Calculated properties

compound	space group	case	theory	electron effective mass [m_e]
orthorhombic FrNa<sub>2</sub>P (francium sodium phosphide)	Pmmn, No. 59	-	r2SCAN	0.12
orthorhombic Sn<sub>2</sub>PbMg<sub>2</sub>Se<sub>2</sub>Te<sub>3</sub>	Immm, No. 71	-	PBEsol	0.26
monoclinic Tl<sub>2</sub>ZrBr<sub>6</sub> (thallium zirconium bromide)	C2/m, No. 12	-	LDA	1.23
monoclinic In<sub>3</sub>GaAl<sub>2</sub>AsP<sub>5</sub>	Cm, No. 8	-	SCAN+rVV10	0.14
monoclinic Mg<sub>6</sub>SeS<sub>5</sub>	Pm, No. 6	-	MS1	0.28
tetragonal CaMgAgGaSe<sub>4</sub>	I-4, No. 82	-	SOGGA	0.16
monoclinic Al<sub>3</sub>Ga<sub>5</sub>C<sub>6</sub> (aluminum gallium carbide)	Pm, No. 6	-	LDA	0.24
WSSe	Pnma	sheet, 1 layer	r2SCAN+D3(BJ)	0.31
monoclinic Sb<sub>2</sub>S<sub>3</sub>	P2<sub>1</sub>/m, No. 11	-	r2SCAN+D3(BJ)	0.31
triclinic MgBeSi<sub>2</sub>As<sub>3</sub>P	P1, No. 1	-	optB86b-vdW	0.40
tetragonal BeSiSb<sub>2</sub>	I-42d, No. 122	-	r2SCAN	0.31
monoclinic Na<sub>2</sub>ZnSnSSe<sub>3</sub>	Cm, No. 8	-	HSE06	0.21
monoclinic Ga<sub>4</sub>Se<sub>3</sub>S	C2/m, No. 12	2D sheet, layer number N = 1	HSE06+D3(BJ)	0.28
tetragonal CuHg<sub>2</sub>AlS<sub>4</sub> (copper mercury aluminum sulfide)	I-4, No. 82	-	TASK	0.19
monoclinic W<sub>2</sub>S<sub>3</sub>Te	C2/m, No. 12	2D sheet, layer number N = 1	HSE06+D3(BJ)	0.39
triclinic Be<sub>2</sub>Ge<sub>2</sub>PSb<sub>2</sub>As	P1, No. 1	-	HSE06	0.29